* orthorhombic Sn2SbVO6 in Pmm2: DFT-PBEsol net magnetic moment μ 0.1 μB/atom
* cubic Cr2NiS4 in Fd-3m: DFT-r2SCAN (remark: doubtful) net magnetic moment μ 0.6 μB/atom
* rhombohedral RbCrO2 in R-3m, 10 GPa: HSE03 net magnetic moment μ 0.8 μB/atom
* MnP-type FeAs in Pnma, -1.2% isotropic strain within the (010) plane: DFT-PBE net magnetic moment μ 0.0 μB/atom
* CoNiO2 in P2/m, -1.2% biaxial strain in the (001) plane: DFT (LDA) net magnetic moment μ 0.0 μB/atom
* Mg3FeF8 in Cmmm, +5.4% shear strain between [010] and [100]: PBEsol+U net magnetic moment μ 0.3 μB/atom
* tetragonal Zn3CoMnBe3 in P-4m2: DFT (LDA) net magnetic moment μ 0.2 μB/atom
* hexagonal Cu5Co3Ru2 in P-6m2, -1% isotropic strain within the (10-10) plane: DFT-PBE net magnetic moment μ 0.4 μB/atom
* orthorhombic Au4Fe6K in Fddd: DFT-PBE net magnetic moment μ 1.6 μB/atom
* orthorhombic Ni2Cu2O3 in Fddd: PBE+U net magnetic moment μ 0.0 μB/atom
* rock salt VO: RPBE (remark: not the ground state) net magnetic moment μ 1.3 μB/atom
* MoReS2Se2 in P3m1: DFT-PBE net magnetic moment μ 0.0 μB/atom
* cubic In2MnO4 in Fd-3m, +1.5% biaxial strain parallel to (001), zero out-of-plane strain: DFT-HSE06 net magnetic moment μ 0.0 μB/atom
* BaCoMnF7 in C2: PBE+U net magnetic moment μ 0.0 μB/atom
* VSe2, 2D slab, uniaxial strain of -0.5% parallel to the shortest primitive vector: DFT-PBEsol (remark: not the ground state; doubtful) net magnetic moment μ 0.1 μB/atom
* VS2, 2D slab, biaxial strain ε_∥ = -1.2%: DFT-PBEsol (remark: doubtful) net magnetic moment μ 0.0 μB/atom
* FeCoNi2B2 in Fmm2: WC net magnetic moment μ 0.5 μB/atom
* triclinic Ni3LiNa2O6 in P-1: DFT-HSE06 net magnetic moment μ 0.2 μB/atom
* tetragonal CrMg2O4 in I4/mmm, cell parameters taken from Cd2CrO4: revPBE+U net magnetic moment μ 0.3 μB/atom
* trigonal CrZnLiF6 in P-31c: DFT-r2SCAN net magnetic moment μ 0.3 μB/atom
* rhombohedral TiZrMn2O6 in R3, -1.5% isotropic strain within the (0001) plane: LAK net magnetic moment μ 0.0 μB/atom
* hexagonal PbRu6Ge in P-6m2: DFT-r2SCAN net magnetic moment μ 0.6 μB/atom
* hexagonal Pd4FeDy in P-6m2: DFT-PBEsol net magnetic moment μ 1.4 μB/atom
* Hf9W3CrAs in P63/mmc: DFT-PBE net magnetic moment μ 0.0 μB/atom